Simulation summary

r2SCAN+rVV10 run on hydroxylated (-111) surface of monoclinic HfO2 with 2.3 terminal OH/nm² and 2.3 bridging OH/nm², band of the symmetric In-C stretch of CH3 bonded to In (one mode per cell) at the reacting site after the step O-H* + InMe3 → O-InMe2* + CH4, 1.3 nm² cell (remark: noisy force constants; the product may have lower forms) finished: Cartesian IFC between the bonded atoms in the bond direction = 9.8 eV/Å²
r2SCAN+rVV10 run on saturated AlN(10-10) with one Al–OH bond per topmost Al and one N–H bond per topmost N, band of the symmetric C-H stretch of CH3 bonded to N (5 modes per cell) at the reacting site after the step O-H* + Hf(NMe2)4 → O-Hf(NMe2)3* + HNMe2, 0.9 nm² cell (remark: noisy force constants; the product may have lower forms) finished: Cartesian IFC between the bonded atoms in the bond direction = 26.6 eV/Å²